crystal, system, method, remark, ΔRA relative to the clean boundary [fΩ m²], ASR (area-specific resistance) [fΩ m²], mean electron reflection probability [%], specific Landauer conductance (per unit area) [×10¹⁵ S/m²]
B in bcc Mo (at the Σ13 (510)[001] STGB), "interstitial, 1.32 solute atoms per nm²", PBEsol + Landauer transport, the same calculation in r2SCAN missed its lab check on pure metals' clean boundaries; may not be converged, -0.027, 0.532, 40.4, 0.7582
O at the (11-23)[1-100] symmetric tilt grain boundary in hcp Ru, "interstitial, 1.21 solute atoms per nm²", LAK + Landauer transport, the same calculation in r2SCAN missed its lab check on pure metals' clean boundaries; may not be converged, -0.034, 0.623, 52.1, 0.8373
Σ3 (111)[11̄0] symmetric tilt grain boundary of CsCl-structured RuAl with substitutional Ni on Ru sites, 3.24 solute atoms per nm², LAK + Landauer transport, the same calculation in r2SCAN missed its lab check on pure metals' clean boundaries; the solute hardly binds there; the solute's site lies off the boundary plane; may not be converged, -0.27, 1.26, 63.6, 0.5060
P solute at the fcc Cu Σ3 (112)[11̄0] STGB, "substituting for Cu, 3.19 solute atoms per nm²", PBEsol + Landauer transport, the same calculation in r2SCAN missed its lab check on pure metals' clean boundaries; may not be converged, 0.246, 0.350, 28.3, 0.8091
Cl-doped Σ5 (210)[001] symmetric tilt grain boundary in fcc Ir, "substituting for Ir, 1.21 solute atoms per nm²", PBEsol + Landauer transport, the same calculation in r2SCAN missed its lab check on pure metals' clean boundaries, 0.042, 0.493, 50.4, 1.024
Sn at the Σ5 (210)[001] symmetric tilt grain boundary in fcc Rh, "substituting for Rh, 1.24 solute atoms per nm²", LAK + Landauer transport, the same calculation in r2SCAN missed its lab check on pure metals' clean boundaries; may not be converged, 0.068, 0.370, 46.7, 1.263